DFT results

C3H14N2O11S2U (space group P2/c) by r²SCAN+rVV10 => calculated least direct gap 2.62 eV, calculated band gap with spin-orbit coupling 2.32 eV
InGaIrO6 (space group P-31c) by r²SCAN => mean spins with what they induce (Ir) 2.64 μB
TaVRu (space group I4mm) by r²SCAN => reflectance (450 nm) 60 %, reflectance (550 nm) 59 %, reflectance (633 nm) 57 %, reflectance (650 nm) 56 %
Ba2Sr3Ag2 (space group C2/m) by r²SCAN => magnetic moment 0.07 μB per atom